orthorhombic YZr₄N₆ (#63), (130) slab by r²SCAN => work function 2.14 eV
tetragonal La₄Zn₂O (#139), (112) slab by r²SCAN+rVV10 => work function 3.26 eV
hexagonal ZrSn₂ (#180), (112̄0) slab by r²SCAN => work function 3.93 eV
tetragonal Ni₅Zn₂Si (#139), (114) slab, spin-paired calculation by r²SCAN => work function 4.88 eV
tetragonal DyPdAuSi₂ (#119), (112) slab by r²SCAN => work function 4.43 eV
Ba3MoN3 (R-3), (10-11) surface by r²SCAN => work function 2.29 eV
Ni2MnTe3 (P21/m), (10-1) surface by r²SCAN+rVV10 => work function 4.79 eV
orthorhombic molybdenum digermanide (MoGe₂) (#62), (102) slab by r²SCAN => work function 4.47 eV
CdI2-type rhodium ditelluride, (0001) slab by r²SCAN+D4 => work function 5.17 eV
tetragonal Nb₄CuSi (#124), (112) slab by r²SCAN => work function 4.04 eV
trigonal Zr₂O (#162), (112̄1) slab by r²SCAN => work function 3.50 eV
monoclinic Ta₂VSe₂S₄ (#12), (001) slab by r²SCAN+rVV10 => work function 5.56 eV
tetragonal Nd₅Ni₂Bi (#140), (001) slab by r²SCAN => work function 3.57 eV
La3RhIr (C2/m), (201) surface by r²SCAN => work function 2.46 eV
monoclinic LaTh₂As₃ (#12), (101̄) slab by r²SCAN+rVV10 => work function 2.94 eV
rhombohedral Ca₄Mg₃ (#148), (145̄0) slab by r²SCAN => work function 3.17 eV
SrAg5 (P6/mmm), (21-30) surface by r²SCAN => work function 3.36 eV
TaNi2Te2 (Pnma), (001) surface, no spin by r²SCAN+rVV10 => work function 4.46 eV
tetragonal NdPt₂AlSi (#129), (101) slab by r²SCAN => work function 3.30 eV
orthorhombic Nb₂RuIr₃ (#65), (131) slab by r²SCAN => work function 4.96 eV
tetragonal Gd₂Zn (#139), (103) slab by r²SCAN => work function 3.42 eV
tetragonal Tm₂Cu₂Hg (#127), (210) slab by r²SCAN => work function 4.04 eV
cubic Ti₃Pt (#223), (321) slab by r²SCAN+rVV10 => work function 3.70 eV
L12 Cu3Au (Pm-3m), (110) surface by RPBE => work function 4.41 eV